Simulation summary

the reaction MoH2Cp2* + O* → MoH2(Cp)* + cyclo[CH(O)CHCHCHCH]* on Mo(110) precovered with 11.4 O per nm², 1.75 nm² cell by optB88-vdW//rev-vdW-DF2 (remark: the same calculation in rev-vdW-DF2 missed its lab check on clean surfaces' barriers; the layer rearranges into a lower form than its reference; the layer has a lower arrangement that the search missed; the barrier may be far too high, as the path may not begin at the reactant's lowest pose; the barrier may be too low, as DFT didn't follow the whole path; DFT didn't follow the whole path) -> reaction barrier referenced to the separately adsorbed reactants 1.52 eV
reaction of adsorbed NH3 with adsorbed I to give adsorbed NH2 and HI on silicon-terminated IrSi(011) (lattice constants b < a < c) by r2SCAN+rVV10//rev-vdW-DF2 (remark: the same calculation in rev-vdW-DF2 missed its lab check) -> reaction barrier referenced to the separately adsorbed reactants 1.71 eV
reaction Al(C2H5)* + H* → Al* + C2H6* on Al-terminated γ-TiAl(110) by RPBE//rev-vdW-DF2 -> reaction barrier referenced to the separately adsorbed reactants 2.11 eV
conversion of surface-bound RuOF4 and BH2 into surface-bound RuOF3 and BH2F on Ru(0001) by rev-vdW-DF2 (remark: this method missed its lab check) -> reaction barrier referenced to the separately adsorbed reactants 0.61 eV
CH2CH* + O* → C2H2* + OH* on Ir(211) by optB88-vdW//rev-vdW-DF2 (remark: the same calculation in rev-vdW-DF2 missed its lab check) -> reaction barrier referenced to the separately adsorbed reactants 1.98 eV
Langmuir–Hinshelwood step cyclo[C(CHCH2)CHCHCHCH](a) + O(a) → cyclo[C(CHCH)CHCHCHCH](a) + OH(a) over Rh(111) by optB88-vdW//rev-vdW-DF2 (remark: the same calculation in rev-vdW-DF2 missed its lab check) -> reaction barrier referenced to the separately adsorbed reactants 1.61 eV
Si2H6* + F* → SiH3SiH2* + HF* on Si-terminated NbSi2(10-12) by optB88-vdW//rev-vdW-DF2 (remark: the same calculation in rev-vdW-DF2 missed its lab check) -> reaction barrier referenced to the separately adsorbed reactants 1.59 eV
reaction Ni(tmeda)Cl2* + H* → Ni(tmeda)Cl* + HCl* on Ni/Si-terminated NiSi(111), tmeda: tetramethylethylenediamine by rev-vdW-DF2 (remark: this method missed its lab check; only an estimate, as no saddle converged; further bonds break past the saddle) -> reaction barrier referenced to the separately adsorbed reactants 1.03 eV
the reaction Ta(CH3)4Cl* + H* → Ta(CH3)3Cl* + CH4* on Al-terminated Al3Ta(110) by optB88-vdW//rev-vdW-DF2 (remark: the same calculation in rev-vdW-DF2 missed its lab check; a lower path, on which other bonds change too, may exist; a lower minimum lies just before the saddle) -> reaction barrier referenced to the separately adsorbed reactants 0.64 eV
reaction between adsorbed H2O and one oxygen adatom forming 2 surface-bound OH species on the (110) face of tungsten by r2SCAN+rVV10//rev-vdW-DF2 (remark: the same calculation in rev-vdW-DF2 missed its lab check; a lower minimum lies just before the saddle) -> reaction barrier referenced to the separately adsorbed reactants 0.33 eV
conversion of TiCl4* and H* to TiCl3* and HCl* on the Si-terminated (210) facet of TiSi (unit cell with b < c < a) by optB88-vdW//rev-vdW-DF2 (remark: the same calculation in rev-vdW-DF2 missed its lab check) -> reaction barrier referenced to the separately adsorbed reactants 1.47 eV
the reaction MoOCl4* + SiH3* → MoOCl3* + SiH3Cl* on Si-terminated tetragonal MoSi2(112) by r2SCAN+rVV10//rev-vdW-DF2 (remark: the same calculation in rev-vdW-DF2 missed its lab check; the surface itself rearranges; the path may rise further; only an estimate, as no saddle converged) -> reaction barrier referenced to the separately adsorbed reactants 0.62 eV
the reaction ScCp2Cl* + AlH2* → ScCp2* + AlH2Cl* on Al/Sc-terminated Al3Sc(111) by optB88-vdW//rev-vdW-DF2 (remark: the same calculation in rev-vdW-DF2 missed its lab check) -> reaction barrier referenced to the separately adsorbed reactants 0.65 eV
reaction Cu(iPr-amd)* + O* → Cu* + CH3CH(CH3)NC(CH3)(O)NCH(CH3)CH3* on Cu(111), iPr-amd: N,N'-diisopropylacetamidinate by RPBE//rev-vdW-DF2 -> reaction barrier referenced to the separately adsorbed reactants 2.26 eV